* HgGaCl4 (P-1, triclinic), +2.4% strain along the [100] axis, no transverse cell relaxation: rev-vdW-DF2 strain-induced change in total energy 0.375 meV per atom, stress along the uniaxial loading direction (positive for tension) 0.461 GPa
* bcc Fe (Im-3m), -2.4% uniaxial strain along [111], other dimensions held: PET-OMat-S (machine-learned potential) strain-induced change in total energy 5.663 meV per atom, stress along the uniaxial loading direction (positive for tension) -6.901 GPa
* AgCu2In5 (Cm, monoclinic), biaxial ε∥ = -2.4%, (001) plane: DFT-PBEsol (remark: doubtful) strain-induced change in total energy 6.161 meV per atom
* Ti3Al (P63/mmc), +1% biaxial strain in the (11-20) plane: DFT-PBEsol strain-induced change in total energy 2.209 meV per atom, direction-averaged in-plane stress σip (positive for tension) 2.225 GPa
* cesium tribromocuprate(II) (I4/mmm, tetragonal), +2.4% axial strain in the [001] direction: DFT-PBEsol strain-induced change in total energy 1.123 meV per atom, stress along the uniaxial loading direction (positive for tension) 0.555 GPa
* In5GaSb5As (P3m1, trigonal), biaxial ε∥ = +1.5%, (0001) plane: DFT-PBEsol strain-induced change in total energy 3.971 meV per atom, direction-averaged in-plane stress σip (positive for tension) 1.267 GPa
* NBT (R3, rhombohedral), biaxial ε∥ = +2.4%, (0001) plane: PBEsol+U strain-induced change in total energy 13.28 meV per atom, direction-averaged in-plane stress σip (positive for tension) 7.497 GPa
* SrPdCu4 (P-6m2, hexagonal), biaxial ε∥ = -0.75%, (0001) plane: DFT-PBEsol strain-induced change in total energy 1.467 meV per atom, direction-averaged in-plane stress σip (positive for tension) -1.312 GPa
* TaNb6 (I4/mmm, tetragonal), biaxial ε∥ = +1.6%, (001) plane: MACE-MPA-0 (machine-learned potential) strain-induced change in total energy 6.082 meV per atom, direction-averaged in-plane stress σip (positive for tension) 3.176 GPa
* Pb4SbAsBr2 (I-4m2), +1.5% biaxial strain in the (001) plane: WC strain-induced change in total energy 4.859 meV per atom, direction-averaged in-plane stress σip (positive for tension) 1.550 GPa
* Au3Cd (I4/mmm, tetragonal), -1% axial strain in the [110] direction: PET-OMat-S (machine-learned potential) strain-induced change in total energy 0.359 meV per atom, stress along the uniaxial loading direction (positive for tension) -0.624 GPa
* Cs2Cu2ZrTe4 (C222), -1.5% biaxial strain in the (001) plane: DFT-PBEsol strain-induced change in total energy 2.876 meV per atom, direction-averaged in-plane stress σip (positive for tension) -0.842 GPa
* Hf4SnS7Se3 (P3m1, trigonal), +2.4% strain along the [11-20] axis, no transverse cell relaxation: rev-vdW-DF2 strain-induced change in total energy 5.025 meV per atom, stress along the uniaxial loading direction (positive for tension) 2.960 GPa
* B1 cadmium(II) selenide, shear strain of +5.4% between the [110] and [001] directions: hybrid DFT (HSE06) strain-induced change in total energy 6.504 meV per atom, shear component of the stress tensor 1.671 GPa
* CoPtNi6Si8 (Pm), -2% biaxial strain in the (001) plane: PET-OMat-S (machine-learned potential) strain-induced change in total energy 7.083 meV per atom, direction-averaged in-plane stress σip (positive for tension) -4.648 GPa
* lead zirconium oxide (P2_1/m, monoclinic), -2.4% axial strain in the [010] direction: DFT-PBEsol strain-induced change in total energy 4.101 meV per atom, stress along the uniaxial loading direction (positive for tension) -3.875 GPa